formula  space group  case  theory  remark  result  measured
orthorhombic Ta3CN2 (010) surface  Amm2  13.8 Å thick film  RPBE  -  density of states within about 0.2 eV of the Fermi level 0.365 states/eV per atom  -
WMoS4  P-6m2  As substituting for S (next to 3 W), 1 in 16  rev-vdW-DF2  doubtful: it includes the strain energy of another functional's geometry  substitution energy 2.21 eV  -
monoclinic Pt4NiPdSi3  Pm  -  PET-OMat-S (machine-learned potential)  -  shear modulus (Hill average) 53.26 GPa; Young's modulus (Hill average) 145.8 GPa; highest zone-centre vibration of the computed cell 399.0 cm⁻¹; energy of mixing from Pt4Pd2Si3 and Pt4Ni2Si3 in the Amm2 structure -6.661 meV/atom  -
monoclinic ordered Si2.5Ge0.5C2  Cm  As on the C site (site 3 of 4), 1 out of 12  DFT-LDA  -  density of states within about 0.4 eV of the Fermi level 0.136 states/eV per atom  -
Hf3SiO8  R-3  -  WC  -  calculated band gap 3.08 eV  -
monoclinic In2Al2AsP2Sb  Pm  -  HSE06@PBE  -  calculated band gap 1.05 eV  -
hexagonal Mo3TlSe3 (0001) surface  P6_3/m  11.2 Å thick film  WC  doubtful: it includes the strain energy of another functional's geometry  surface energy 1.10 J/m2  -
rhombohedral HfTaC2  R-3m  Sc on the Ta site, 14.3% Sc doping  DFT (PBE)  -  density of states within about 0.4 eV of the Fermi level 0.233 states/eV per atom  -
hexagonal Th5Bi3  P6_3/mcm  -  r²SCAN+SOC  -  density of states within about 0.4 eV of the Fermi level 1.052 states/eV per atom  -
rhombohedral CdTlIn3As4Se  R3m  -  DFT (PBE)  -  energy of mixing from CdIn4As4Se and CdTl4As4Se in the R3m structure 2.067 meV/atom  -
rhombohedral ZnSnBi2  R3m  neutral Sn-on-Bi antisite defect (next to 1 Sn and 3 Zn), cell size N_atoms = 28  WC  -  density of states within about 0.4 eV of the Fermi level 0.254 states/eV per atom  -
tetragonal HfZrTiN3  I4mm  O on the N site (next to 4 Hf, 1 Ti and 1 Zr), 16.7% O doping  DFT (PBE)  -  density of states within about 0.4 eV of the Fermi level 0.377 states/eV per atom  -
CsI3  Pnma  (010) surface, 6.8 Å film  DFT-LDA  -  ionization energy 5.99 eV  -
monoclinic ordered Hf0.5Zr0.5S2  P2_1/m  -  DFT (PBEsol)  -  calculated widest gap near the Fermi level 0.827 eV; calculated gap between filled and empty levels 0.827 eV  -
tetragonal Mn6CuAlC2  P4/mmm  Ti on the Mn site (site 1 of 3), 1 out of 24  DFT (PBEsol)  -  lattice constant a 3.757 Å; lattice constant c 7.644 Å; mean distance from the doped site to its 2 nearest neighbours 2.019 Å; change in volume per atom 0.790 %  -
B1 lithium hydride (001) surface  -  4.0 Å thick film  r2SCAN meta-GGA  doubtful  shortest distance between two atoms 1.946 Å  -
tetragonal ordered Si0.75Sn0.25  P-4m2  Ga on the Si site (next to 4 Si), 1-in-24 doping, with +1.6% equibiaxial strain parallel to (001)  DFT (PBE)  -  lattice constant a 4.128 Å; lattice constant c 5.738 Å; mean distance from the doped site to its 4 nearest neighbours 2.479 Å; change in volume per atom 0.311 %  -
tetragonal CoNiSi4 (101) surface  P4/mmm  9.3 Å thick film  PW91  -  work function 5.07 eV  -
orthorhombic tantala  Pmmn  -  DFT (PBE)  -  lattice constant a 3.875 Å; lattice constant b 13.12 Å; lattice constant c 3.906 Å; density 7.391 g/cm³; mean distance to the nearest neighbour 1.926 Å; shortest distance between two atoms 1.889 Å  Ta2O5 (α, orthorhombic (low)): density = 8.3 g/cm³
orthorhombic ordered GaP0.4As0.6  Imm2  -  PET-OMAD-S+D3(BJ) (machine-learned potential)  -  lowest optical phonon at the zone centre (negative if imaginary) 60.39 cm⁻¹  -
AlBP2  P-4m2  -  DFT (PBE)  -  volume 16.0 Å³/atom  -
tantalum disilicide  -  (0001) slab, ~9 Å thick, outermost Ta replaced by Zr  DFT (PBEsol)  -  mean distance to the nearest neighbour 2.576 Å; height between the outermost atoms 6.918 Å; distance from a replaced site to the nearest atom of the rest of the film 2.699 Å  -
monoclinic HfSiGeN4  Cm  -  DFT (PBE)  doubtful: it includes the strain energy of another functional's geometry  formation energy -0.74 eV/atom  -
orthorhombic TaW  Cmmm  -  DFT (PBEsol)  -  density of states within about 0.2 eV of the Fermi level 0.716 states/eV per atom; mean Fermi velocity 6.618 10⁵ m/s  -